Computed values

- single adatom of Pt at a step of type A (square microfacet) on Hf(0001): transition-state theory on RPBE with PBEsol's prefactor (remark: the same calculation in r2SCAN+rVV10 missed its lab check on barriers; the program warned about an electronic state; the slab's magnetism may be an artefact) ledge-diffusion hop rate per path along the step bottom at 25 °C 12 s⁻¹, ledge-diffusion hop rate per path along the step bottom at 100 °C 2200 s⁻¹, ledge-diffusion hop rate per path along the step bottom at 250 °C 850000 s⁻¹, ledge-diffusion hop rate per path along the step bottom at 400 °C 2.3e+07 s⁻¹